Computed values

Compound & Space group & Case & Theory & Remark & Isotropic part of the ²⁹Si hyperfine tensor [MHz] & Anisotropic part b of the silicon-29 hyperfine interaction (where A∥ = a + 2b) [MHz] \\
\hline
alpha-quartz silicon(IV) oxide & P3_221 & S substitutional on O adjacent to a S substitutional on O, charge +1, spin 1/2, about C2 symmetry, nucleus: Si with 3 O at 1.59 to 1.60 Å and 1 S at 2.15 Å, 2.15 Å from the atom with the most spin, mean of 2 alike & DD-PBE0 on HSE06 geometries & the isotropic part lacks core polarization & 1.31 & -1.21 \\
elemental silicon & - & Mn in an interstitial position adjacent to a substitutional Au atom, charge 0, spin 2, about Cs symmetry, nucleus: Si with 4 Si at 2.32 to 2.36 Å, 4.83 Å from the atom with the most spin & PBEsol on HSE06 geometries & sensitive to the k-mesh; the isotropic part lacks core polarization & -14.1 & -1.70 \\
4H-carborundum & - & Ti substitutional on Si adjacent to a N substitutional on C, 4H polytype, charge 0, spin 1/2, on the hexagonal site of C and the quasi-cubic site of Si, about Cs symmetry, nucleus: Si with 4 C at 1.83 to 1.90 Å, 3.11 Å from the atom with the most spin, mean of 2 alike & r2SCAN on HSE06 geometries & rough, as it's sensitive to the k-mesh; the isotropic part lacks core polarization & -34.2 & -1.46 \\
β-trisilicon tetranitride & - & Hg substitutional on Si, charge -1, spin 1/2, about Cs symmetry, nucleus: Si with 4 N at 1.68 to 1.74 Å, 1.68 Å from the atom with the most spin & DFT-HSE06 & the isotropic part lacks core polarization & 18.2 & -1.69 \\